Simulation summary

| formula | case | functional | remark | result |
|---|---|---|---|---|
| C-substituted InAlP2 (P-4m2, 12.5% of the In sublattice, dopant concentration 1.4×10²¹ cm⁻³) | ordered alloy, charge-neutral dopants repeated periodically, cell at the pristine-host r2SCAN lattice, dopant site symmetry m (Cs), spin-orbit omitted | HSE06 on r²SCAN geometries | not checked against measurements; another form is close in energy, and other methods may prefer it | calculated lowest majority-spin in-gap impurity band centre, E − E_VBM 0.31 eV; calculated lower edge of the lowest majority-spin in-gap impurity band relative to the VBM 0.19 eV; calculated upper edge of the lowest majority-spin in-gap impurity band above the VBM 0.39 eV; lowest in-gap impurity-band filling (majority spin) 100 %; percentage of the lowest majority-spin impurity band in the gap residing on C 28 %; share on C's neighbours of the lowest majority-spin impurity band in the gap 35 % |
| 4H polytype of SiC (P6₃mc) with vanadium substituted for 6.25% of its silicon atoms (3.0×10²¹ dopants per cm³) | periodic array of neutral dopants, site beside 4 C (quasi-cubic), at the undoped r2SCAN lattice, no spin-orbit coupling | HSE06 on r²SCAN geometries | not checked against measurements | calculated lowest majority-spin in-gap impurity band centre, E − E_VBM 1.52 eV; calculated lower edge of the lowest majority-spin in-gap impurity band relative to the VBM 1.43 eV; calculated upper edge of the lowest majority-spin in-gap impurity band above the VBM 1.63 eV; lowest in-gap impurity-band filling (majority spin) 89 %; percentage of the lowest majority-spin impurity band in the gap residing on V 83 %; share on V's neighbours of the lowest majority-spin impurity band in the gap 4 % |
| HfS2 (P-3m1) with Nb on 11.1% of the Hf sites (1.7×10²¹ cm⁻³) | bulk layered crystal, periodic array of neutral dopants, at the undoped r2SCAN+rVV10 lattice, no spin-orbit coupling | TASK on r²SCAN+rVV10 geometries | not checked against measurements; its carriers are neither clearly free nor bound | calculated lowest majority-spin in-gap impurity band centre, E − E_VBM 1.23 eV; calculated lower edge of the lowest majority-spin in-gap impurity band relative to the VBM 1.04 eV; calculated upper edge of the lowest majority-spin in-gap impurity band above the VBM 1.46 eV; lowest in-gap impurity-band filling (majority spin) 50 %; percentage of the lowest majority-spin impurity band in the gap residing on Nb 63 %; share on Nb's neighbours of the lowest majority-spin impurity band in the gap 18 % |
| GaN (P63mc) at a doping level of 2.7×10²¹ cm⁻³ (6.25% substitution of N by Sn) | periodic dopants in the neutral charge state, lattice vectors of the r2SCAN-relaxed undoped host, spin-orbit effects omitted | r²SCAN | not checked against measurements | calculated lowest majority-spin in-gap impurity band centre, E − E_VBM 0.81 eV; calculated lower edge of the lowest majority-spin in-gap impurity band relative to the VBM 0.17 eV; calculated upper edge of the lowest majority-spin in-gap impurity band above the VBM 1.20 eV; lowest in-gap impurity-band filling (majority spin) 100 %; percentage of the lowest majority-spin impurity band in the gap residing on Sn 35 %; share on Sn's neighbours of the lowest majority-spin impurity band in the gap 30 % |
| 3C-SiC (space group F-43m) with 1.56% of the Si atoms replaced by O (7.6×10²⁰ cm⁻³) | periodically arranged neutral dopants, cell fixed to the undoped r2SCAN one, site point group mm2, spin-orbit interaction omitted | TASK on r²SCAN geometries | not checked against measurements | calculated lowest majority-spin in-gap impurity band centre, E − E_VBM 0.09 eV; calculated lower edge of the lowest majority-spin in-gap impurity band relative to the VBM -0.02 eV; calculated upper edge of the lowest majority-spin in-gap impurity band above the VBM 0.19 eV; lowest in-gap impurity-band filling (majority spin) 100 %; percentage of the lowest majority-spin impurity band in the gap residing on O 15 %; share on O's neighbours of the lowest majority-spin impurity band in the gap 40 % |